Simulation summary

* cadmium(II) telluride (space group F-43m, no. 216), under uniaxial compression along [110], all other stress components relaxed: r2SCAN meta-GGA (remark: past the first instability in r2SCAN) transverse strain ε<sub>⊥</sub> orthogonal to [001] and the load under an applied compressive strain of 24% 3.7 %
* HI* → H* + I* on CoAl(110) (Al/Co-terminated) with 3.3 I/nm² preadsorbed, surface cell area 0.91 nm²: rev-vdW-DF2 (remark: this method missed its lab check on clean surfaces' barriers; any barrier to entering the layer is left out; the saddle is mainly another motion than the bond's breaking) E<sub>a</sub>,app (from the gas-phase reactant) -0.78 eV
* Re at the coincidence interface of Mo(110) with N-terminated wurtzite AlN(000-1), one solute atom per 0.84 nm², matched at 6:5 surface cells, rotated by 19.5°, AlN strained by 1.4% and -0.6%: RPBE (remark: the same calculation in r2SCAN missed its lab check; an idealized interface, with no sites tried inside the AlN; includes a transfer of charge that parted faces wouldn't have) Rice-Wang change in work of separation per solute atom, solute on the AlN fracture surface (negative if embrittling) -0.62 eV
* vitreous GeS<sub>2</sub>, reaction S-S + H2O → S-OH + H-S of one molecule with one S-S bond, at one 2.05 Å bond picked for a low product, with the attacked S bonded to 2 S, and the leaving S to 1 S and 1 Ge at an angle of 98° to the bond: r2SCAN+rVV10 (remark: a learned potential made the glass) ΔE<sub>ZPE</sub> (free gas + empty glass → pre-reactive complex) 0.05 eV, zero-point correction to E<sub>TS</sub>, with the free gas and the empty glass as reference 0.00 eV, ZPVE contribution to the reaction energy ΔE<sub>r</sub> (w.r.t. the gas-phase reactant and guest-free glass) 0.01 eV